Computed values

OH-terminated amorphous InGaZnO$_{4}$ (6.9 OH nm⁻²), F atom (bonded to In of the surface; F-surface In 2.09 Å) of reacted ClF3 (split into ClF2O (with O from the slab, on In) and F (on In)), coverage 0.86 × 10¹⁴ cm⁻² by HSE06 ΔSCF on r²SCAN+rVV10 geometries (remark: not checked against measurements; one small patch, and a learned potential made the glass; the surface is metastable, as it has a lower form; other products may be lower) => core-level F 1s binding-energy shift (relative to F bonded to Cl in gaseous ClF3, the mean over its unlike such atoms) -5.40 eV
α-cristobalite SiO$_{2}$(101) surface with 4.9 single silanol groups per nm², F atom (in C2H5F4W; bonded to W) of the adsorbed product of the step O-WF5* + BEt3 → O-WEtF4* + BEt2F (earlier: WF6 binds at O-H and loses F as HF), coverage 0.61 × 10¹⁴ cm⁻² by r²SCAN ΔSCF on r²SCAN+rVV10 geometries (remark: not checked against measurements; the product may have lower forms; less sure, as electrons probably drifted into a level that the hole pulls down) => core-level F 1s binding-energy shift (relative to F bonded to W in gaseous WF6) -1.43 eV, final-state (screening) part of the F 1s shift (relative to F bonded to W in gaseous WF6) -0.96 eV
calcium-doped wurtzite ZnO (8.33% of cation sites), (0001) film, -2% epitaxial strain, one Zn$_{44}$Ca$_{4}$O$_{48}$ SQS supercell by r2SCAN (remark: not checked against measurements) => lattice constant a 3.216 Å, lattice constant c 5.343 Å
substrate-free Hf$_{0.5}$Zr$_{0.5}$O$_{2}$ film 6 cation layers thick, cut parallel to the (010) plane of the monoclinic P21/c crystal, Hf and Zr ordered on alternating planes, unpassivated by HSE06 on r²SCAN+rVV10 geometries (remark: this method missed its lab check; the k-mesh can miss a band edge) => ionisation energy (from the bulk band edge, mean of both faces) 8.91 eV
Si(111), with one OH on each top Si atom, surface O atom (bonded to Si, and to Si of the adsorbate; level with the adsorbate-free surface's top heavy atom) beside the adsorbed product of the step O-H* + SiMe3(NMe2) → O-SiMe3* + HNMe2, coverage 0.87 per nm² by r²SCAN+rVV10 (remark: an idealized termination; the product may have lower forms) => bond length O-Si 1.63 Å, bond length O-Si (to the adsorbate) 1.65 Å
the gas-phase reaction RuO4 + Si(NH2)(OSiH3)3 → RuO3(NHSi(OSiH3)3)(OH), second reactant: a molecular model of an amino group on oxide; surface modeled: silicon oxynitride by PW6B95-D3(BJ)//ωB97X-D3(BJ) (remark: not checked against measurements; a species has a lower, rearranged form) => reaction enthalpy at 298 K 86.4 kJ/mol
isolated Ir adatom on Rh(111) at an A step (square microfacet) by transition-state theory on r²SCAN+rVV10 with PBEsol's prefactor (remark: this method missed its lab check on barriers; the adatom is metastable, as it's lower once it enters or rearranges the surface; the slab's magnetism may be an artefact; the prefactor is assumed, and may be tenfold off; only a scale, as the barrier is under 3 kT) => rate per path of descending the step by exchange (400 °C) 1.4e+11 s⁻¹
Mo(N(CH3)2)2 adsorbed on Mo(321) by rev-vdW-DF2 => net Bader charge on the adsorbate -0.58 e, work function change on adsorption (one adsorbate per 1.11 nm²) -0.89 eV, highest harmonic wavenumber of the adsorbate 2975 cm-1
gas-phase dissociative electron attachment e⁻ + GeMe(OH)3 → Ge(OH)3⁻ + CH3 by PBE0-D3(BJ)//ωB97X-D3(BJ) (remark: not checked against measurements) => thermochemical threshold energy at 0 K 1.01 eV
4H-SiC (P63mc), Cl on C's site next to interstitial H, 4H polytype, charge +1, spin 1/2, on the quasi-cubic site of C, about C1 symmetry, nucleus: Si with 3 C at 1.83 Å, 1 Cl at 2.51 Å and 2 Si at 2.61 to 2.62 Å, with the most spin by DD-PBE0 on HSE06 geometries (remark: the isotropic part lacks core polarization) => isotropic ²⁹Si hyperfine coupling a -122 MHz, axial ²⁹Si hyperfine coupling b (A∥ = a + 2b) -48.1 MHz
gaseous PCl2(NEtMe), name: dichloro(ethylmethylamino)phosphine by PBE0-D3(BJ)//ωB97X-D3(BJ) (remark: not checked against measurements) => vertical ionization energy 9.06 eV, adiabatic electron affinity 0.84 eV, anion vertical detachment energy 3.07 eV
H adlayer on the mixed Al/Ru-terminated RuAl(110) surface, simulation cell of 1.01 nm² in the surface plane by harmonic free energies on r²SCAN+rVV10//rev-vdW-DF2 (remark: not checked against measurements; rough, and ignores reactions) => equilibrium coverage (200 °C, under 10 Pa of H2) 7.9 per nm², equilibrium coverage (300 °C, under 10 Pa of H2) 7.9 per nm², equilibrium coverage (400 °C, under 10 Pa of H2) 7.9 per nm²